First-principles data

Nb2Pt3 (I4/mmm) was studied in optB88-vdW, where its DOS near E_F (about ±0.2 eV) equals 0.625 states/eV per atom. Within r²SCAN, Ta3W3Cr2 (Immm, No. 71) (lattice fixed to that of Ta3W3Mo2) is found to have a DOS near E_F (about ±0.2 eV) of 0.603 states/eV per atom. Ru7Co (Fm-3m, No. 225) ((001) biaxial strain, ε = -1.6%) was studied in TASK, where its DOS near E_F (about ±0.2 eV) equals 0.971 states/eV per atom. CoPtAs (F-43m, No. 216) was studied in HSEsol, where its DOS near E_F (about ±0.2 eV) equals 0.423 states/eV per atom, its spin polarisation near the Fermi level equals -8.83 % and its maximum local spin moment equals 1.691 Bohr magnetons. Within r²SCAN, α-Ta2C ((11-20) biaxial strain, ε = +1.5%) is found to have a DOS near E_F (about ±0.2 eV) of 0.233 states/eV per atom, an E_strain of 10.38 meV/atom and a direction-averaged in-plane stress σ_ip (positive for tension) of 7.828 GPa. Within HSE06, Y2TaNbSn2 (P-4m2, No. 115) (under +3% shear between [110] and [001]) is found to have a DOS near E_F (about ±0.2 eV) of 0.818 states/eV per atom, an E_strain of 3.506 meV/atom and a shearing stress of 1.576 GPa. Within rSCAN, CuSe (R3m, No. 160) is found to have a DOS near E_F (about ±0.2 eV) of 0.774 states/eV per atom. Ti3NbN (Pm-3m, No. 221) was studied in MS0, where its DOS near E_F (about ±0.2 eV) equals 0.552 states/eV per atom. PtCo3Pd (Imm2, No. 44) (lattice fixed to that of FeCo3Pd) was studied in SCAN+rVV10, where its DOS near E_F (about ±0.2 eV) equals 0.777 states/eV per atom, its spin polarisation near the Fermi level equals -64.82 % and its maximum local spin moment equals 2.022 Bohr magnetons. VWMoMn (P42/mmc, No. 131) ([001] axis strained by +1%, remaining dimensions unchanged) was studied in PBEsol, where its DOS near E_F (about ±0.2 eV) equals 0.496 states/eV per atom, its E_strain equals 2.067 meV/atom and its uniaxial stress σ (positive in tension) equals 4.951 GPa. Within PBEsol, Ca2LaPt2PdCd3 (Amm2, No. 38) is found to have a DOS near E_F (about ±0.2 eV) of 0.491 states/eV per atom. Zr3NbAl2C2 (P3m1, No. 156) ((0001) biaxial strain, ε = +2%) was studied in PBEsol, where its DOS near E_F (about ±0.2 eV) equals 0.374 states/eV per atom, its E_strain equals 10.44 meV/atom and its direction-averaged in-plane stress σ_ip (positive for tension) equals 5.090 GPa. HgTe (P63/mmc, No. 194) (P = 1 GPa) was studied in WC, where its DOS near E_F (about ±0.2 eV) equals 0.512 states/eV per atom. Within r2SCAN+D3(BJ), Sc5Ag4Cd (P4/mmm) is found to have a DOS near E_F (about ±0.2 eV) of 0.740 states/eV per atom. Y3PSb2 (P-3m1, No. 164) ((0001) biaxial strain, ε_∥ = +1.5%, ε_⊥ = 0) was studied in LAK, where its DOS near E_F (about ±0.2 eV) equals 0.115 states/eV per atom. Within r2SCAN+SOC, La2Fe2CoPtB4 (C222, No. 21) (under uniaxial strain of +1.5% in the [001] direction) is found to have a DOS near E_F (about ±0.2 eV) of 0.442 states/eV per atom.